Calculated properties

* subsurface N interstitial in Rh(100), N coverage 10.4 atoms/nm² (6 per cell), most weakly bound atom at its most stable site 2.15–4.3 Å below the surface, the rest staying adsorbed: rev-vdW-DF2 maximum host displacement Δr_max due to all N atoms in the cell 1.16 Å, energy cost of the host-lattice distortion caused by all N atoms in the cell together 4.65 eV
* a-HfO2/a-SiO2 stack, O atom (bonded to 1 H at 1.01 Å, 1 Si at 1.65 Å and 1 Hf at 2.24 Å; bonded to the added H; 0.2 Å into the amorphous HfO2 from the interface) at interstitial H (charge +1; 0.1 Å into the amorphous SiO2 from the interface) in a stack: r2SCAN ΔSCF on HSE06 geometries (remark: atoms' shifts narrowly missed their lab check; one small model of the interface) O 1s chemical shift relative to the same atom in the absence of the defect 2.50 eV
* gallium arsenide, Rh-on-Ga substitution, lowest-energy configuration for each charge state: HSE06 diagonal component of the isotropic elastic dipole tensor, P11 = P22 = P33 (charge state -1, EF at VBM, positive for lattice expansion) -0.4 eV
* gaseous SnMe2Et, name: ethyldimethyltin: binary-encounter-Bethe (BEB) theory on Hartree-Fock orbitals with an ωB97M-V threshold (remark: this method missed its lab check) total electron ionization (EI) cross-section maximum 16.0 Å²
* reaction Cu(P(CH3)3)(acac)* → Cu(P(CH3)3)* + acac* on Al/Cu-terminated η2-CuAl(001) (axes b < c < a), acac: acetylacetonate: optB88-vdW//rev-vdW-DF2 (remark: this method puts whole depositions too far uphill) ΔrE for separately adsorbed species -0.61 eV
* aqueous conversion of [Cd(C6H6O7)(H2O)3] (distorted octahedral, singlet, ligand bound by 1 alcohol OH and 2 carboxyl O, protonated at carboxyl O and coordinated alcohol O) to [Cd(C6H6O7)(H2O)4] (octahedral, singlet, ligand bound by 2 carboxyl O, protonated at alcohol O and carboxyl O), balanced by liquid water; ligand, in any protonation state: citrate: ωB97M-V/SMD//B3LYP-D4 with no outer waters (remark: not checked against measurements) ΔG°(25 °C) 17.8 kJ mol⁻¹
* an O vacancy with added NH near the interface of amorphous HfO2 on amorphous Al2O3, 0.1 Å into the amorphous Al2O3 from interface 1: HSE06 (remark: one site in one model) net magnetic moment (spin only) in charge state +1 1 μB, largest Hirshfeld atomic magnetic moment, on N, in charge state +1 0.77 μB
* the reaction Ir(EtCp)(cod)* → Ir(cyclo[C(CHCH3)CHCHCHCH])(cod)* + H* on Ir(211) precovered with 1.1 (EtCp) per nm², 1.82 nm² cell, cod: 1,5-cyclooctadiene: harmonic transition-state theory on RPBE//rev-vdW-DF2 (remark: the layer rearranges into a higher form than its reference, and a lower one may exist; an adsorbate's ring lies on the surface, and has nearly left its metal; the search may have missed a lower arrangement of the layer; may be too fast, as any rise to the separated fragments isn't counted; the reactant is unbound in this method, so this means little) log10 kf(200 °C) in s⁻¹ 6.0, log10 kf(300 °C) in s⁻¹ 7.2, log10 kf(400 °C) in s⁻¹ 8.1
* aqueous reaction Si(CH3)(OH)2-OSiH3 + H2O (Si–O cleavage, low-k organosilicate cluster model), associative route in pure H₂O, 4 explicit waters in addition to the reactants: PBE0-D3(BJ)/SMD//B3LYP-D4 (remark: this method missed its lab check) complexation free energy at 25 °C (reactant complex minus separated reactants) 7.1 kJ mol⁻¹, free energy of TS1 with respect to the isolated reactants at 25 °C (Si–O formation with 2 H transfers) 91.0 kJ mol⁻¹, Gibbs energy of the addition intermediate at 25 °C measured from the isolated reactants 93.9 kJ mol⁻¹, G(TS2) − G(separated reactants) for Si–O bond breaking with H transfer at 25 °C 99.0 kJ mol⁻¹, relative Gibbs energy of the post-reaction complex (25 °C, separated reactants as zero) 21.0 kJ mol⁻¹
* tetragonal germanium dioxide, Sb-on-Ge substitution, lowest-energy configuration for each charge state: DD-r2SCAN (remark: not checked against measurements) relaxation volume at charge +1, Fermi level at the top of the valence band 6.3 Å³, relaxation volume at charge +1, Fermi level at the bottom of the conduction band 14.7 Å³, rate of change of the formation energy with equibiaxial tensile strain in (001), charge +1, Fermi level at the top of the valence band -107 meV/%, formation energy strain slope, uniaxial tension ∥ [100], q = +1, EF − E_VBM = 0 -28 meV/%
* B out-diffusion at Al-terminated Al3Ti(110), 1.4 B atoms/nm², from the lowest-energy site at a depth of 2.15–5 Å to the lowest-energy site within 2.15 Å below the surface: RPBE + harmonic transition-state theory on rescaled rev-vdW-DF2 geometries and vibrations (remark: not checked against measurements) lg(k/s⁻¹) at 200 °C 1.5, lg(k/s⁻¹) at 300 °C 3.5, lg(k/s⁻¹) at 400 °C 4.9
* beta-gallium oxide, Li–Al defect pair (Li_{Ga}–Al_{Ga}), charge -1, spin 1/2, on the Ga site with 4 O at a mean 1.84 Å and the Ga site with 6 O at a mean 2.00 Å, about C1 symmetry, nucleus: Ga with 4 O at 1.83 to 1.86 Å, 4.27 Å from the atom with the most spin: HSE06 (remark: the isotropic part lacks core polarization) ⁶⁹Ga isotropic hyperfine coupling -3.60 MHz, axial hyperfine coupling constant b of ⁶⁹Ga (with A∥ = a + 2b) 0.23 MHz
* amorphous In-Ga mixed oxide with a molar In-to-Ga ratio of 1:5, Ga atom (with a share of the trapped electrons; neighbours O at 1.92, 1.92 and 1.92 Å; H at 1.83 Å; nearest metal Ga at 2.45 Å; 1.28 Å from the defect) at an O vacancy holding one H (charge -1; as H on metal; the missing O was bonded to 1 In and 2 Ga; nearest metals Ga at 1.3 Å, Ga at 1.8 Å, In at 2.4 Å, Ga at 3.1 Å and Ga at 3.6 Å): LAK on r2SCAN geometries (remark: such values missed their lab check; a learned potential made the glass; the structure isn't a minimum in HSE06; it may ionize in a larger cell; metals trap two of the electrons, and in HSE06 such forms are almost never as stable as charge +1; the sign means little, as η is near 1) ⁷¹Ga C_Q -14.7 MHz, EFG asymmetry parameter η 0.92
* alpha-quartz silica in P3221, Li–N defect pair (Li_{i}–N_{O}), total magnetic moment 1 μB for q = -1 and 0 μB for q = -2, metastable configuration at q = -1: HISS (remark: one charge is never the lowest (negative U); the pair isn't bound at some charges; such values missed their lab check) reorganization energy in charge state -1, from the optimized geometry of charge state -2 2.35 eV, reorganization energy in charge state -2, from the optimized geometry of charge state -1 2.69 eV
* O vacancy near an interface of the HfO2/SiO2/Si(110) stack, at 0.3 Å from interface 2 into a-SiO2 (first a-SiO2/HfO2 interface), site bonded to 1 Hf plus 1 Si: HSE06 (remark: one site in one model) net magnetic moment (spin only) in charge state +1 1 μB, minimum cross-vacancy Si-Hf distance, q = +1 4.25 Å, largest Hirshfeld atomic magnetic moment, on Hf, in charge state +1 0.37 μB
* polar orthorhombic (Pca21) ZrO2 with Sn on 6.25% of the cation sites, Zr30Sn2O64 SQS (one configuration), (001) film strained biaxially by 0%, collective polarization reversal, anions crossing the cation planes, Pbcm-mediated: LDA (remark: not checked against measurements) ferroelectric switching barrier 131.9 meV per formula unit, E_reversed − E_initial (dopants fixed in place) 0.2 meV per formula unit, c-axis spontaneous polarization, half the polarization change on switching 67.7 μC/cm²
* 4H-SiC in P63mc, P on Si's site next to vanadium (V, which isn't a vacancy) on Si's site, 4H polytype, charge 0, spin 1, on the quasi-cubic site of Si and the quasi-cubic site of Si, about C1 symmetry, nucleus: Si with 4 C at 1.85 to 1.90 Å, 3.04 Å from the atom with the most spin: DD-PBE0 on HSE06 geometries (remark: the isotropic part lacks core polarization) Si-29 contact hyperfine constant -17.2 MHz, ²⁹Si anisotropic HFCC A_aniso (A∥ = A_iso + 2A_aniso) -0.81 MHz
* rhombohedral perovskite lanthanum aluminate, vanadium-on-Al substitution, total spin moment of 2 μB in the 0 charge state and 3 μB in the -1 charge state: HSE06 mass-weighted lattice relaxation ΔQ between the 0 and -1 charge states 1.74 amu^½ Å, largest single-atom relaxation between charge states 0 and -1 0.07 Å
* amorphous In-Ga mixed oxide with a molar In-to-Ga ratio of 3:1, H atom (neighbours In at 1.79 Å (which has 4 O), Ga at 2.09 Å (4 O); nearest O at 2.38 and 2.52 Å) at interstitial H (charge -1; as H on metal; nearest metals In at 1.8 Å, Ga at 2.1 Å, In at 2.7 Å, In at 2.9 Å and In at 3.3 Å): LAK on r2SCAN geometries (remark: such values missed their lab check, which had only other elements; a learned potential made the glass; usually not the lowest form at this charge) nuclear quadrupole coupling constant C_Q of ²H 0.049 MHz, EFG asymmetry parameter η 0.29
* aluminum nitride, Y–O defect pair (Y_{Al}–O_{N}), charge +1, atom: O with 3 Al at 1.89 to 1.92 Å and 1 Y at 2.19 Å, part of the defect: r2SCAN ΔSCF (remark: such values missed their lab check) O 1s core-level binding energy shift relative to substitutional O on the N site in charge state +1 -0.41 eV, initial-state component of the O 1s XPS chemical shift, referenced to oxygen substituting for nitrogen in the +1 charge state -0.48 eV, final-state contribution to the O 1s core-level shift relative to O on the N site in charge state +1 0.07 eV
* clean NiSi(010) surface (indexed in Pnma with b as the shortest axis), O atom (bonded to C; one of 5 alike) of intact adsorbed Cr(CO)6, at a coverage of 0.89/nm²: r2SCAN+rVV10 (remark: the thin slab distorts; the surface is metastable, as it has a lower form; at best metastable, as a reacted form is lower) interatomic distance between bonded O and C atoms 1.14 Å, height above the topmost non-hydrogen atom of the adsorbate-free surface 3.8 Å
* Ge in Fd-3m, ordered alloy with Zn on 1 of 16 Ge sites, neutral Ge15Zn cell of symmetry F-43m, in shear on (111) along [11-2], other stresses relaxed: r2SCAN E_strain at shear strain γ = 21% 87.5 meV/atom, E_strain at shear strain γ = 24.5% 115.3 meV/atom, E_strain at shear strain γ = 28% 144.6 meV/atom, E_strain at shear strain γ = 31.5% 174.7 meV/atom, E_strain at shear strain γ = 35% 204.6 meV/atom, E_strain at shear strain γ = 38.5% 234.5 meV/atom
* wurtzite ZnO with Cd on 25% of the cation sites, (0001) film at -3% biaxial strain, one quasi-random Zn36Cd12O48 cell, uniform polarization reversal through the layered hexagonal structure: r2SCAN+rVV10 average anion displacement during polarization switching, measured against the cations 1.481 Å, path-averaged dynamical charge of the anion -1.94 e
* defect complex of N_O and F near the interface of amorphous Al2O3 on amorphous InGaZnO4, 2.5 angstroms inside the InGaZnO4 (amorphous) from interface 1: r2SCAN (remark: one site in one model; not checked against measurements) binding energy of F relative to a free F atom (positive if bound), charge state -1 before and after binding 3.41 eV